Calculations on a nanosheet of Zr<sub>2</sub>HfSe<sub>6</sub> in C2/m, no. 12 (2 layers) with PBE+D3(BJ) yield a ⟨d<sub>NN</sub>⟩ of 2.677 Å, a height difference Δz between the highest and lowest atoms of 9.271 Å and an average layer spacing d<sub>avg</sub> of 6.074 Å.